{"formula": "a-Al2O3 (7.2 OH/nm²)", "case": "B atom (bonded to 3 Cl, and to O of the surface) of intact adsorbed BCl3, adsorption density 0.90 nm⁻²", "xc": "HSE06 ΔSCF on r2SCAN+rVV10 geometries", "remark": "its lab check passed, but had no case like this; one small patch, and a learned potential made the glass; the surface is metastable, as it has a lower form; a bond of the surface opens", "binding energy Eb of the boron 1s level with respect to the vacuum level of the surface without adsorbates (calibrated to one measured line) [eV]": 198.00}